DFT results

crystal, functional, shortest interfacial contact distance [Å], interface dipole [eV]
hexagonal BaAg5(0001)/1:2 ordered perovskite Ba3MgNb2O9(0001) junction, r2SCAN+rVV10, 2.60, 1.71
cubic TiC(100)/B1 MgO(100) junction, r2SCAN+rVV10, 2.25, 1.54
Pa-3 PdSb2(100) on Pnma Ca2GeO4(101), r2SCAN+rVV10, 2.05, 1.85
ε-Ni3N(10-11)/hexagonal MoSe2(0001) junction, r2SCAN+rVV10, 2.15, -0.04
orthorhombic Cu3Sn(001)/orthorhombic CoAsS(120) junction, r2SCAN+rVV10, 2.25, -0.13
full-Heusler Co2MnSn(111)/trigonal BaMg2P2(0001) junction, r2SCAN+rVV10, 2.44, 1.31
Im-3m Ta(110) on F-43m YNiSb(110), r2SCAN+rVV10, 2.50, 1.75
I41/amd Sn(110) on P-3m1 HfS2(0001), r2SCAN+rVV10, 3.00, -0.68